Relaxed structures from a DFT study of Bi on Se's site in Ge4Se3S (P-1)

They can include metastable forms and reference structures, such as a clean host or a free molecule. Learned potentials proposed many of the starting structures, and made any amorphous part.

A periodic cell (BiGe32S8Se23, charge -1), relaxed in r2SCAN+rVV10:
64
Lattice="-11.7588 0.0165 -0.0215 3.5389 -2.9523 -10.8487 -3.7098 -11.5476 0.0072" pbc="T T T"
Ge -11.794 -13.568 -9.566
Ge -5.881 -13.437 -9.526
Ge -9.165 -10.522 -9.458
Ge -6.923 -7.663 -9.518
Ge -1.06 -7.685 -9.486
Bi -0.142 -10.844 -9.387
Ge -3.389 -10.61 -9.359
Ge -4.506 -4.793 -9.441
Ge 1.321 -4.796 -9.415
Se -8.39 -13.804 -9.234
Se -2.541 -13.841 -9.189
Se -5.927 -10.923 -9.212
Se -3.538 -8.077 -9.213
Se -9.397 -7.998 -9.22
Se -7.005 -5.162 -9.207
Se -1.179 -5.125 -9.205
S -8.816 -10.917 -7.069
S -4.066 -5.154 -7.065
S -9.943 -5.135 -7.065
Se -7.62 -2.236 -7.058
S -3.024 -10.917 -6.978
Se -6.489 -8.018 -7.016
Se -0.643 -7.952 -6.978
Se -1.764 -2.21 -7.016
Ge -8.812 -13.323 -6.737
Ge -2.957 -13.33 -6.678
Ge -6.431 -10.567 -6.717
Ge -12.375 -10.493 -6.668
Ge -3.994 -7.569 -6.7
Ge -9.88 -7.539 -6.718
Ge -7.55 -4.755 -6.717
Ge -1.687 -4.756 -6.721
Ge -10.263 -9.729 -4.191
Ge -4.393 -9.72 -4.158
Ge -7.896 -6.918 -4.164
Ge -2.048 -6.915 -4.17
Ge -5.442 -3.972 -4.155
Ge -9.016 -1.127 -4.19
Ge -3.13 -1.141 -4.159
Ge 0.436 -3.974 -4.139
Se -10.213 -12.266 -3.866
Se -11.28 -6.49 -3.856
Se -4.335 -12.264 -3.828
S -7.861 -9.334 -3.811
S -2.015 -9.315 -3.778
Se -5.389 -6.496 -3.832
S -8.942 -3.556 -3.826
S -3.062 -3.549 -3.801
Se -4.907 -9.362 -1.666
Se -10.782 -9.345 -1.68
Se -8.344 -6.442 -1.658
Se -2.444 -6.428 -1.672
Se -11.84 -3.561 -1.667
Se -5.987 -3.568 -1.668
Se -3.579 -0.667 -1.655
Se -9.451 -0.647 -1.668
Ge -8.501 -3.915 -1.452
Ge -13.298 -9.663 -1.428
Ge -7.423 -9.676 -1.438
Ge -2.6 -3.911 -1.422
Ge -6.076 -1.044 -1.361
Ge -10.852 -6.823 -1.327
Ge -0.181 -1.041 -1.305
Ge -4.922 -6.851 -1.24

A periodic cell (BiGe32S8Se23, charge +1), relaxed in r2SCAN+rVV10:
64
Lattice="-11.7588 0.0165 -0.0215 3.5389 -2.9523 -10.8487 -3.7098 -11.5476 0.0072" pbc="T T T"
Ge -11.942 -13.541 -9.852
Ge -5.844 -13.449 -9.585
Ge -6.965 -7.596 -9.601
Ge -9.155 -10.478 -9.505
Ge -4.511 -4.772 -9.494
Ge 1.354 -4.855 -9.431
Se -8.358 -13.782 -9.285
Se -5.841 -10.921 -9.264
Ge -3.319 -10.608 -9.261
Ge -1.04 -7.846 -9.266
Se -7.03 -5.091 -9.256
Se -2.594 -13.878 -9.208
Se -3.514 -8.098 -9.196
Se -9.438 -7.959 -9.234
Se -1.126 -5.31 -9.23
Bi -0.102 -10.914 -8.958
Se -7.608 -2.025 -7.259
S -8.79 -10.894 -7.128
Se -6.512 -7.971 -7.087
S -9.917 -5.123 -7.064
S -4.07 -5.143 -7.106
Se -1.752 -2.256 -7.063
S -3.099 -10.933 -6.884
Ge -8.803 -13.294 -6.81
Ge -6.421 -10.516 -6.774
Se -0.654 -7.918 -6.803
Ge -7.568 -4.619 -6.8
Ge -9.818 -7.537 -6.695
Ge -4.035 -7.533 -6.703
Ge -1.697 -4.786 -6.726
Ge 0.745 -1.834 -6.651
Ge -0.8 -10.407 -6.204
Ge -7.943 -6.904 -4.165
Ge -11.292 -3.985 -4.187
Ge -3.119 -1.173 -4.165
Ge -4.406 -9.753 -4.142
Ge -10.269 -9.735 -4.123
Ge -2.043 -6.906 -4.095
Ge -5.442 -3.931 -4.147
Ge -8.989 -1.135 -4.144
Se -10.193 -12.278 -3.862
Se -5.411 -6.496 -3.899
S -8.907 -3.548 -3.857
Se -4.314 -12.296 -3.839
S -7.887 -9.324 -3.847
S -2.027 -9.336 -3.759
Se -11.264 -6.517 -3.836
S -3.049 -3.582 -3.799
Se -4.945 -9.34 -1.659
Se -8.329 -6.452 -1.668
Se -11.835 -3.603 -1.697
Se -5.947 -3.597 -1.652
Se -9.437 -0.682 -1.66
Se -3.558 -0.669 -1.673
Se -10.771 -9.361 -1.643
Se -2.499 -6.463 -1.593
Ge -7.463 -9.685 -1.466
Ge -8.465 -3.916 -1.469
Ge -13.285 -9.703 -1.394
Ge -5.031 -6.794 -1.409
Ge -2.602 -3.917 -1.422
Ge -6.035 -1.071 -1.361
Ge -10.83 -6.819 -1.318
Ge -0.18 -1.099 -1.339

A periodic cell (BiGe32S8Se23, charge +3), relaxed in r2SCAN+rVV10:
64
Lattice="-11.7588 0.0165 -0.0215 3.5389 -2.9523 -10.8487 -3.7098 -11.5476 0.0072" pbc="T T T"
Ge -3.761 -10.34 -9.864
Ge -11.797 -13.69 -9.742
Ge -5.884 -13.354 -9.558
Ge -7.028 -7.591 -9.58
Ge -4.515 -4.707 -9.478
Se -2.463 -14.054 -9.351
Ge 1.385 -5.027 -9.387
Bi -0.499 -10.871 -9.308
Ge -1.169 -7.794 -9.252
Se -7.064 -5.046 -9.307
Se -8.37 -13.718 -9.226
Se -6.126 -10.833 -9.18
Ge -9.405 -10.527 -9.179
Se -9.528 -8.023 -9.237
Se -3.662 -7.942 -9.179
Se -1.124 -5.278 -9.194
S -2.511 -11.027 -7.393
Se -7.627 -2.06 -7.199
S -4.098 -5.048 -7.085
Se -1.618 -2.171 -7.094
Se -6.621 -7.846 -7.048
S -9.917 -5.136 -7.025
S -8.894 -10.834 -6.905
Ge 0.969 -1.885 -6.863
Se -0.639 -7.889 -6.797
Ge -7.541 -4.655 -6.804
Ge -8.827 -13.298 -6.716
Ge -9.833 -7.545 -6.692
Ge -1.7 -4.692 -6.692
Ge -6.51 -10.393 -6.641
Ge -4.127 -7.435 -6.629
Ge -12.466 -10.264 -5.899
Ge -4.401 -9.777 -4.218
Ge -11.261 -3.988 -4.174
Ge -3.084 -1.185 -4.186
Ge -10.2 -9.79 -4.059
Ge -7.963 -6.968 -4.118
Ge -2.032 -6.862 -4.084
Ge -5.466 -3.901 -4.117
Ge -8.896 -1.225 -4.131
Se -5.45 -6.49 -3.968
Se -4.26 -12.306 -3.927
S -1.983 -9.354 -3.852
Se -10.11 -12.324 -3.792
S -7.824 -9.379 -3.822
Se -11.281 -6.517 -3.782
S -8.858 -3.628 -3.801
S -3.051 -3.598 -3.841
Se -4.858 -9.361 -1.754
Se -11.851 -3.573 -1.702
Se -9.368 -0.719 -1.678
Se -3.456 -0.74 -1.663
Se -10.738 -9.384 -1.6
Se -8.37 -6.494 -1.551
Se -2.535 -6.479 -1.569
Se -5.9 -3.67 -1.582
Ge -5.039 -6.831 -1.504
Ge -2.622 -3.891 -1.459
Ge -13.231 -9.759 -1.437
Ge -7.346 -9.766 -1.445
Ge -8.441 -3.92 -1.397
Ge -0.128 -1.067 -1.431
Ge -10.897 -6.853 -1.263
Ge -5.935 -1.132 -1.278

A periodic cell (BiGe32S8Se23, atomic moments summing to 0.7 μB), relaxed in r2SCAN+rVV10 with forces of up to 0.16 eV/Å left:
64
Lattice="-11.7588 0.0165 -0.0215 3.5389 -2.9523 -10.8487 -3.7098 -11.5476 0.0072" pbc="T T T"
Ge -11.845 -13.584 -9.642
Ge -5.876 -13.44 -9.554
Ge -9.15 -10.481 -9.489
Ge -6.93 -7.636 -9.546
Ge -4.506 -4.787 -9.458
Ge -1.047 -7.73 -9.398
Ge 1.332 -4.813 -9.413
Se -8.385 -13.797 -9.256
Se -5.899 -10.918 -9.25
Ge -3.361 -10.605 -9.313
Se -2.561 -13.85 -9.188
Bi -0.134 -10.857 -9.209
Se -3.526 -8.083 -9.213
Se -9.406 -7.97 -9.22
Se -1.16 -5.181 -9.203
Se -7.007 -5.139 -9.218
S -8.833 -10.912 -7.104
S -4.066 -5.155 -7.077
S -9.939 -5.132 -7.057
Se -7.622 -2.18 -7.118
Se -6.488 -8.009 -7.04
Se -1.766 -2.218 -7.035
S -3.061 -10.915 -6.937
Se -0.647 -7.936 -6.905
Ge -8.814 -13.319 -6.767
Ge -6.447 -10.558 -6.757
Ge -2.97 -13.346 -6.657
Ge -3.996 -7.563 -6.708
Ge -9.855 -7.535 -6.698
Ge -1.692 -4.758 -6.713
Ge -7.556 -4.715 -6.734
Ge -0.691 -10.468 -6.493
Ge -10.259 -9.737 -4.162
Ge -7.912 -6.921 -4.165
Ge -11.31 -3.961 -4.161
Ge -3.123 -1.157 -4.153
Ge -9.001 -1.125 -4.168
Ge -4.39 -9.725 -4.14
Ge -2.034 -6.915 -4.137
Ge -5.435 -3.948 -4.145
Se -10.199 -12.274 -3.86
Se -11.263 -6.497 -3.851
Se -5.391 -6.496 -3.869
Se -4.324 -12.272 -3.828
S -7.863 -9.338 -3.827
S -2.013 -9.322 -3.766
S -3.052 -3.567 -3.793
S -8.926 -3.548 -3.834
Se -10.775 -9.353 -1.665
Se -4.919 -9.35 -1.655
Se -8.325 -6.451 -1.663
Se -11.834 -3.578 -1.668
Se -5.96 -3.584 -1.653
Se -9.447 -0.66 -1.664
Se -3.568 -0.666 -1.655
Se -2.465 -6.438 -1.638
Ge -8.479 -3.919 -1.457
Ge -13.295 -9.673 -1.418
Ge -7.44 -9.678 -1.449
Ge -4.975 -6.818 -1.361
Ge -2.594 -3.908 -1.413
Ge -6.056 -1.055 -1.354
Ge -10.83 -6.824 -1.332
Ge -0.178 -1.064 -1.317

A periodic cell (BiGe32S8Se23, charge +2, atomic moments summing to 0.7 μB), relaxed in r2SCAN+rVV10:
64
Lattice="-11.7588 0.0165 -0.0215 3.5389 -2.9523 -10.8487 -3.7098 -11.5476 0.0072" pbc="T T T"
Ge -3.769 -10.328 -9.987
Ge -11.755 -13.651 -9.614
Ge -5.874 -13.385 -9.535
Ge -6.986 -7.631 -9.538
Ge -1.139 -7.714 -9.42
Ge 1.365 -4.972 -9.408
Ge -4.506 -4.749 -9.448
Se -2.444 -14.014 -9.289
Bi -0.48 -10.897 -9.284
Se -7.04 -5.098 -9.253
Se -8.364 -13.756 -9.207
Se -6.122 -10.858 -9.224
Ge -9.388 -10.545 -9.192
Se -9.475 -8.047 -9.212
Se -3.644 -7.944 -9.226
Se -1.148 -5.18 -9.191
S -2.532 -11.022 -7.377
S -4.081 -5.09 -7.063
Se -1.628 -2.153 -7.061
Se -7.603 -2.141 -7.101
Se -6.576 -7.916 -7.021
S -9.931 -5.159 -7.044
S -8.85 -10.88 -6.92
Se -0.653 -7.9 -6.9
Ge -7.551 -4.718 -6.758
Ge 0.957 -1.854 -6.809
Ge -8.792 -13.332 -6.697
Ge -6.451 -10.462 -6.689
Ge -9.873 -7.554 -6.694
Ge -4.073 -7.492 -6.675
Ge -1.686 -4.695 -6.699
Ge -12.48 -10.253 -5.961
Ge -4.423 -9.756 -4.184
Ge -7.926 -6.98 -4.18
Ge -11.293 -3.973 -4.166
Ge -3.089 -1.171 -4.168
Ge -10.194 -9.774 -4.088
Ge -2.047 -6.86 -4.116
Ge -5.449 -3.91 -4.139
Ge -8.925 -1.21 -4.142
Se -5.421 -6.497 -3.958
Se -4.274 -12.282 -3.89
S -1.997 -9.336 -3.862
Se -10.135 -12.307 -3.803
S -7.81 -9.375 -3.81
Se -11.296 -6.507 -3.803
S -8.894 -3.611 -3.794
S -3.051 -3.581 -3.809
Se -4.864 -9.343 -1.708
Se -11.854 -3.574 -1.685
Se -9.39 -0.704 -1.676
Se -10.752 -9.377 -1.621
Se -8.404 -6.466 -1.595
Se -2.538 -6.472 -1.594
Se -5.933 -3.628 -1.617
Se -3.488 -0.714 -1.647
Ge -5.047 -6.807 -1.482
Ge -13.243 -9.749 -1.441
Ge -7.359 -9.744 -1.427
Ge -8.466 -3.897 -1.396
Ge -2.617 -3.905 -1.423
Ge -0.148 -1.066 -1.386
Ge -10.927 -6.845 -1.29
Ge -5.979 -1.093 -1.291

A periodic cell (BiGe32S8Se23, charge -1), relaxed in r2SCAN+rVV10:
64
Lattice="-11.7588 0.0165 -0.0215 3.5389 -2.9523 -10.8487 -3.7098 -11.5476 0.0072" pbc="T T T"
Ge -11.747 -13.46 -9.572
Ge -5.855 -13.447 -9.534
Ge -9.312 -10.588 -9.459
Ge -6.974 -7.659 -9.548
Ge -1.065 -7.654 -9.515
Ge -4.567 -4.772 -9.515
Ge -3.415 -10.585 -9.413
Ge 1.36 -4.797 -9.45
Se -8.349 -13.798 -9.21
Se -2.476 -13.818 -9.178
Se -5.934 -10.914 -9.22
Se -0.066 -10.944 -9.209
Se -3.553 -8.056 -9.203
Se -9.464 -8.047 -9.233
Se -7.072 -5.146 -9.181
Se -1.167 -5.133 -9.208
S -8.844 -10.94 -7.063
S -9.956 -5.145 -7.068
S -4.085 -5.145 -7.066
Se -7.587 -2.227 -7.068
S -2.963 -10.932 -7.029
Se -6.535 -8.01 -7.04
Se -0.651 -8.013 -7.011
Se -1.739 -2.222 -7.028
Ge -8.782 -13.353 -6.698
Ge -12.34 -10.546 -6.72
Ge -6.472 -10.546 -6.724
Ge -9.898 -7.546 -6.726
Ge -4.024 -7.539 -6.712
Ge -1.712 -4.758 -6.717
Ge -7.57 -4.749 -6.689
Ge -2.913 -13.339 -6.643
Ge -6.843 -12.658 -4.167
Ge -10.202 -9.738 -4.17
Ge -7.913 -6.93 -4.163
Ge -2.062 -6.907 -4.156
Ge 0.423 -3.981 -4.152
Ge -5.479 -3.927 -4.16
Ge -8.998 -1.165 -4.192
Ge -4.348 -9.741 -4.126
Se -10.171 -12.276 -3.904
Se -11.29 -6.492 -3.862
S -8.941 -3.605 -3.88
Se -4.324 -12.272 -3.799
S -7.818 -9.351 -3.827
S -1.973 -9.302 -3.781
Se -5.408 -6.471 -3.845
S -3.112 -3.53 -3.826
Se -10.717 -9.328 -1.674
Se -8.329 -6.46 -1.67
Se -2.522 -6.417 -1.655
Se -11.915 -3.607 -1.675
Se -6.026 -3.539 -1.656
Se -3.58 -0.659 -1.671
Se -4.865 -9.364 -1.639
Ge -8.532 -3.889 -1.506
Ge -2.656 -3.902 -1.453
Bi -9.372 -0.713 -1.454
Ge -7.399 -9.684 -1.44
Ge -13.253 -9.505 -1.423
Ge -10.803 -6.832 -1.357
Ge -6.096 -1.01 -1.389
Ge -4.999 -6.833 -1.338
Ge -0.335 -1.115 -1.276

A periodic cell (BiGe32S8Se23, charge +1), relaxed in r2SCAN+rVV10:
64
Lattice="-11.7588 0.0165 -0.0215 3.5389 -2.9523 -10.8487 -3.7098 -11.5476 0.0072" pbc="T T T"
Ge -11.798 -13.39 -9.627
Ge -5.834 -13.45 -9.487
Ge -6.967 -7.689 -9.516
Ge -1.112 -7.666 -9.486
Ge -9.313 -10.56 -9.448
Ge -3.461 -10.552 -9.423
Ge -4.482 -4.856 -9.359
Ge 1.324 -4.814 -9.416
Se -8.345 -13.846 -9.255
Se -2.515 -13.802 -9.214
Se -5.959 -10.923 -9.199
Se -0.087 -10.907 -9.194
Se -9.472 -8.026 -9.213
Se -3.607 -8.023 -9.196
Se -7.027 -5.162 -9.227
Se -1.199 -5.14 -9.165
S -8.862 -10.938 -7.076
S -9.972 -5.136 -7.052
Se -7.556 -2.258 -7.097
S -3.008 -10.931 -7.043
Se -6.546 -7.999 -7.01
Se -0.673 -8.02 -6.974
S -4.091 -5.148 -6.995
Se -1.726 -2.209 -6.965
Ge -8.747 -13.355 -6.773
Ge -2.925 -13.331 -6.739
Ge -0.634 -10.551 -6.72
Ge -6.483 -10.54 -6.705
Ge -9.909 -7.555 -6.705
Ge -4.029 -7.583 -6.685
Ge -7.573 -4.804 -6.738
Ge -1.694 -4.764 -6.676
Ge -8.784 -1.328 -4.727
Ge -10.191 -9.672 -4.167
Ge 0.406 -3.996 -4.2
Ge -2.058 -6.952 -4.107
Ge -7.909 -6.883 -4.14
Ge -5.442 -3.937 -4.133
Se -10.056 -12.261 -4.008
Ge -4.347 -9.733 -4.031
S -8.91 -3.661 -3.992
Ge -3.109 -1.099 -4.02
Se -11.304 -6.503 -3.856
S -7.829 -9.297 -3.771
Se -5.408 -6.47 -3.794
Se -4.267 -12.253 -3.668
S -1.978 -9.357 -3.68
S -3.086 -3.506 -3.746
Bi -9.404 -0.699 -1.928
Se -10.683 -9.296 -1.652
Se -11.862 -3.649 -1.689
Se -4.899 -9.339 -1.565
Se -2.497 -6.443 -1.618
Se -8.367 -6.331 -1.631
Ge -8.527 -3.785 -1.621
Se -6.026 -3.525 -1.641
Ge -6.214 -1.03 -1.533
Se -3.69 -0.637 -1.543
Ge -7.446 -9.636 -1.377
Ge -2.602 -3.943 -1.374
Ge -13.181 -9.539 -1.303
Ge -10.832 -6.775 -1.337
Ge -4.985 -6.809 -1.276
Ge -0.267 -1.198 -1.139

A periodic cell (BiGe32S8Se23, atomic moments summing to 0.7 μB), relaxed in r2SCAN+rVV10:
64
Lattice="-11.7588 0.0165 -0.0215 3.5389 -2.9523 -10.8487 -3.7098 -11.5476 0.0072" pbc="T T T"
Ge -11.768 -13.432 -9.573
Ge -5.852 -13.455 -9.509
Ge -9.31 -10.565 -9.454
Ge -6.974 -7.67 -9.533
Ge -1.097 -7.666 -9.505
Ge -3.428 -10.578 -9.418
Ge -4.522 -4.818 -9.406
Ge 1.333 -4.797 -9.439
Se -8.357 -13.825 -9.225
Se -2.505 -13.806 -9.205
Se -5.94 -10.923 -9.215
Se -0.069 -10.922 -9.202
Se -9.472 -8.028 -9.229
Se -3.592 -8.044 -9.217
Se -7.051 -5.151 -9.201
Se -1.194 -5.138 -9.201
S -8.857 -10.932 -7.072
S -9.985 -5.132 -7.065
Se -7.587 -2.226 -7.079
S -2.987 -10.934 -7.036
Se -6.53 -8 -7.027
Se -0.656 -8.008 -6.999
S -4.093 -5.158 -7.029
Se -1.734 -2.212 -7.001
Ge -8.784 -13.348 -6.73
Ge -2.914 -13.341 -6.693
Ge -12.364 -10.542 -6.727
Ge -6.478 -10.542 -6.724
Ge -4.017 -7.577 -6.71
Ge -9.901 -7.545 -6.72
Ge -7.595 -4.754 -6.714
Ge -1.705 -4.758 -6.71
Ge -8.926 -1.216 -4.368
Ge -10.197 -9.702 -4.173
Ge -7.905 -6.918 -4.167
Ge 0.396 -3.983 -4.176
Ge -5.461 -3.943 -4.154
Ge -4.334 -9.746 -4.091
Ge -2.051 -6.931 -4.146
Ge -3.116 -1.117 -4.122
Se -10.132 -12.261 -3.951
Se -11.292 -6.493 -3.866
S -8.946 -3.614 -3.93
S -7.82 -9.332 -3.804
Se -5.404 -6.483 -3.829
S -3.097 -3.534 -3.795
Se -4.302 -12.278 -3.748
S -1.957 -9.332 -3.742
Se -10.693 -9.295 -1.667
Se -8.344 -6.401 -1.667
Se -11.897 -3.625 -1.683
Se -6.024 -3.533 -1.657
Se -4.868 -9.354 -1.616
Se -2.503 -6.437 -1.641
Ge -8.527 -3.849 -1.56
Bi -9.38 -0.714 -1.629
Se -3.612 -0.66 -1.626
Ge -6.136 -1.019 -1.456
Ge -7.401 -9.676 -1.416
Ge -13.208 -9.504 -1.376
Ge -10.811 -6.792 -1.354
Ge -2.638 -3.933 -1.424
Ge -4.983 -6.828 -1.315
Ge -0.321 -1.155 -1.227

A periodic cell (BiGe32S8Se23, charge +3), relaxed in r2SCAN+rVV10 with forces of up to 0.12 eV/Å left:
64
Lattice="-11.7588 0.0165 -0.0215 3.5389 -2.9523 -10.8487 -3.7098 -11.5476 0.0072" pbc="T T T"
Ge -11.843 -13.355 -9.588
Ge -5.95 -13.377 -9.52
Ge -3.557 -10.506 -9.479
Ge -6.948 -7.708 -9.504
Ge -1.129 -7.689 -9.532
Ge 1.383 -4.789 -9.5
Ge -9.373 -10.57 -9.37
Se -2.555 -13.79 -9.284
Se -3.647 -7.965 -9.251
Se -6.961 -5.142 -9.289
Se -1.155 -5.133 -9.27
Ge -4.433 -4.836 -9.265
Se -6.057 -10.864 -9.188
Se -0.158 -10.875 -9.197
Se -9.466 -8.036 -9.233
Se -8.416 -13.831 -9.139
S -3.083 -10.897 -7.108
S -9.943 -5.136 -7.142
S -8.944 -10.888 -6.991
Se -6.551 -7.961 -6.982
Se -0.699 -7.973 -7.008
Se -7.599 -2.232 -7.03
Se -1.779 -2.194 -7.015
S -4.038 -5.161 -6.919
Ge -2.995 -13.301 -6.829
Ge -9.913 -7.543 -6.752
Ge -7.568 -4.815 -6.793
Ge -8.792 -13.294 -6.663
Ge -6.544 -10.502 -6.677
Ge -0.705 -10.503 -6.747
Ge -4.01 -7.623 -6.707
Ge -1.659 -4.735 -6.704
Ge -8.948 -1.381 -4.911
Ge -7.918 -6.952 -4.153
Ge -5.329 -4.034 -4.204
Ge 0.39 -3.972 -4.171
Ge -3.087 -1.255 -4.191
Ge -4.336 -9.748 -4.115
Ge -2.034 -6.994 -4.103
Ge -10.399 -9.626 -3.984
S -8.944 -3.66 -4.035
Se -4.265 -12.33 -3.938
Se -11.287 -6.493 -3.906
Se -5.378 -6.561 -3.811
S -2.951 -3.679 -3.79
S -7.963 -9.353 -3.741
S -1.941 -9.424 -3.695
Se -10.621 -12.174 -3.465
Ge -8.414 -3.785 -1.7
Se -5.893 -3.663 -1.684
Se -11.766 -3.569 -1.658
Se -3.421 -0.731 -1.667
Se -4.89 -9.414 -1.625
Se -2.436 -6.544 -1.573
Se -8.372 -6.303 -1.64
Se -10.816 -9.08 -1.492
Ge -0.051 -1.086 -1.536
Ge -7.414 -9.747 -1.394
Ge -10.861 -6.56 -1.384
Ge -2.526 -3.98 -1.404
Bi -8.986 -0.693 -1.438
Ge -13.277 -9.377 -1.336
Ge -4.972 -6.88 -1.296
Ge -5.754 -1.263 -0.95

A periodic cell (BiGe32S8Se23, charge +2, atomic moments summing to 0.7 μB), relaxed in r2SCAN+rVV10:
64
Lattice="-11.7588 0.0165 -0.0215 3.5389 -2.9523 -10.8487 -3.7098 -11.5476 0.0072" pbc="T T T"
Ge -11.829 -13.358 -9.586
Ge -5.935 -13.391 -9.539
Ge -3.528 -10.527 -9.476
Ge -6.94 -7.698 -9.529
Ge -1.104 -7.699 -9.546
Ge 1.412 -4.802 -9.489
Ge -9.356 -10.577 -9.386
Se -2.535 -13.801 -9.264
Se -6.955 -5.145 -9.259
Ge -4.427 -4.842 -9.292
Se -8.402 -13.837 -9.156
Se -6.037 -10.882 -9.195
Se -0.14 -10.885 -9.193
Se -9.453 -8.043 -9.228
Se -3.618 -7.991 -9.232
Se -1.12 -5.151 -9.248
S -3.063 -10.906 -7.1
S -9.919 -5.147 -7.133
S -8.925 -10.915 -7.005
Se -6.541 -7.977 -7.007
Se -0.68 -7.977 -7.024
Se -7.589 -2.245 -7.018
Se -1.775 -2.202 -7.028
S -4.037 -5.159 -6.936
Ge -2.99 -13.308 -6.804
Ge -7.549 -4.824 -6.76
Ge -8.775 -13.313 -6.668
Ge -6.532 -10.512 -6.688
Ge -0.685 -10.504 -6.735
Ge -9.9 -7.553 -6.741
Ge -4.007 -7.615 -6.694
Ge -1.663 -4.739 -6.688
Ge -8.932 -1.401 -4.874
Ge -5.373 -3.997 -4.169
Ge 0.397 -3.971 -4.172
Ge -3.112 -1.215 -4.183
Ge -4.352 -9.732 -4.132
Ge -7.937 -6.958 -4.149
Ge -2.053 -6.936 -4.122
Ge -10.39 -9.649 -4.017
S -8.947 -3.662 -3.976
Se -4.279 -12.306 -3.932
Se -11.299 -6.475 -3.882
S -7.955 -9.371 -3.762
Se -5.401 -6.535 -3.828
S -2.992 -3.631 -3.808
S -1.965 -9.36 -3.735
Se -10.599 -12.175 -3.457
Se -8.363 -6.367 -1.652
Se -5.911 -3.656 -1.653
Se -11.81 -3.556 -1.675
Se -3.427 -0.715 -1.663
Se -4.899 -9.39 -1.641
Se -2.467 -6.488 -1.606
Ge -8.45 -3.828 -1.598
Se -10.827 -9.12 -1.538
Ge -0.078 -1.078 -1.525
Bi -9.028 -0.641 -1.458
Ge -7.419 -9.731 -1.409
Ge -13.307 -9.41 -1.379
Ge -10.855 -6.61 -1.363
Ge -2.564 -3.942 -1.426
Ge -4.986 -6.851 -1.315
Ge -5.769 -1.251 -0.92

A periodic cell (BiGe32S8Se23, charge -1), relaxed in r2SCAN+rVV10 with forces of up to 0.13 eV/Å left:
64
Lattice="-11.7588 0.0165 -0.0215 3.5389 -2.9523 -10.8487 -3.7098 -11.5476 0.0072" pbc="T T T"
Ge -11.779 -13.403 -9.67
Ge -6.944 -7.665 -9.555
Ge -5.836 -13.487 -9.526
Ge -9.295 -10.56 -9.452
Ge -3.401 -10.587 -9.456
Ge -1.081 -7.662 -9.538
Ge 1.317 -4.797 -9.468
Ge -4.552 -4.78 -9.43
Se -2.528 -13.813 -9.288
Se -0.066 -10.867 -9.277
Se -8.336 -13.803 -9.192
Se -5.906 -10.945 -9.245
Se -3.571 -8.054 -9.227
Se -9.443 -8.033 -9.245
Se -7.065 -5.16 -9.192
Se -1.203 -5.133 -9.225
S -2.943 -10.971 -7.077
S -8.797 -10.882 -7.073
S -10.017 -5.167 -7.098
S -4.088 -5.153 -7.056
Se -6.496 -8.016 -7.044
Se -0.661 -7.988 -7.037
Se -1.699 -2.241 -7.026
Bi -7.697 -2.121 -6.909
Ge -2.871 -13.38 -6.763
Ge -12.332 -10.557 -6.795
Ge -6.43 -10.536 -6.761
Ge -9.932 -7.547 -6.753
Ge -8.675 -13.278 -6.692
Ge -3.996 -7.564 -6.72
Ge -7.63 -4.877 -6.702
Ge -1.692 -4.77 -6.725
Ge -4.36 -9.746 -4.152
Ge -7.921 -6.923 -4.183
Ge -8.975 -1.177 -4.235
Ge -3.14 -1.136 -4.179
Ge -10.239 -9.731 -4.133
Ge -2.048 -6.939 -4.134
Ge -11.331 -3.943 -4.125
Ge -5.451 -3.939 -4.139
Se -10.189 -12.262 -3.786
Se -4.324 -12.262 -3.808
S -7.858 -9.354 -3.805
S -1.992 -9.34 -3.768
Se -11.293 -6.491 -3.836
Se -5.408 -6.485 -3.846
S -8.953 -3.576 -3.774
S -3.067 -3.55 -3.802
Se -4.908 -9.336 -1.669
Se -10.767 -9.346 -1.642
Se -8.352 -6.445 -1.648
Se -2.483 -6.436 -1.643
Se -11.866 -3.55 -1.644
Se -5.984 -3.573 -1.639
Se -9.46 -0.655 -1.641
Se -3.576 -0.671 -1.637
Ge -13.305 -9.692 -1.394
Ge -7.424 -9.69 -1.424
Ge -8.497 -3.916 -1.401
Ge -2.62 -3.903 -1.425
Ge -10.841 -6.827 -1.324
Ge -4.984 -6.821 -1.333
Ge -6.065 -1.041 -1.288
Ge -0.18 -1.014 -1.29

A periodic cell (BiGe32S8Se23, charge +1), relaxed in r2SCAN+rVV10:
64
Lattice="-11.7588 0.0165 -0.0215 3.5389 -2.9523 -10.8487 -3.7098 -11.5476 0.0072" pbc="T T T"
Ge -0.236 -13.274 -10.064
Ge -9.286 -10.56 -9.464
Ge -3.466 -10.56 -9.486
Ge -1.082 -7.703 -9.525
Ge -6.933 -7.605 -9.485
Ge 1.323 -4.855 -9.478
Se -2.64 -13.826 -9.412
Ge -5.921 -13.451 -9.427
Se -0.112 -10.808 -9.403
Ge -4.516 -4.763 -9.336
Se -5.964 -10.926 -9.18
Se -3.575 -8.054 -9.194
Se -9.422 -8.032 -9.235
Se -1.175 -5.173 -9.194
Se -7.023 -5.076 -9.095
Se -8.419 -13.809 -9.039
Bi -7.682 -2.178 -7.295
S -2.942 -10.998 -7.103
S -10.039 -5.189 -7.096
S -8.869 -10.816 -7.049
Se -0.642 -8.098 -7.011
Se -6.502 -7.972 -6.997
S -4.036 -5.16 -6.988
Se -1.628 -2.229 -6.954
Ge -2.798 -13.377 -6.929
Ge -0.568 -10.663 -6.929
Ge -6.491 -10.487 -6.691
Ge -9.918 -7.587 -6.732
Ge -3.984 -7.575 -6.671
Ge -1.638 -4.79 -6.683
Ge -7.7 -4.869 -6.581
Ge -8.78 -13.167 -6.473
Ge -4.297 -9.776 -4.172
Ge -10.279 -9.711 -4.106
Ge -7.943 -6.919 -4.137
Ge -2.021 -6.933 -4.119
Ge -5.406 -3.951 -4.144
Ge -11.323 -3.934 -4.103
Ge -3.074 -1.168 -4.145
Ge -9.026 -1.12 -4.061
Se -5.413 -6.493 -3.86
Se -10.206 -12.257 -3.819
Se -4.245 -12.295 -3.8
S -7.893 -9.354 -3.813
S -1.947 -9.362 -3.758
Se -11.271 -6.479 -3.82
S -3.016 -3.574 -3.784
S -8.926 -3.538 -3.782
Se -4.95 -9.316 -1.699
Se -5.951 -3.583 -1.651
Se -10.781 -9.342 -1.591
Se -2.467 -6.459 -1.635
Se -8.343 -6.445 -1.615
Se -11.826 -3.563 -1.604
Se -9.385 -0.676 -1.573
Se -3.531 -0.688 -1.634
Ge -13.282 -9.689 -1.41
Ge -7.469 -9.699 -1.449
Ge -4.988 -6.776 -1.363
Ge -8.466 -3.911 -1.41
Ge -2.597 -3.924 -1.401
Ge -10.843 -6.805 -1.308
Ge -6.02 -1.069 -1.318
Ge -0.121 -1.056 -1.311
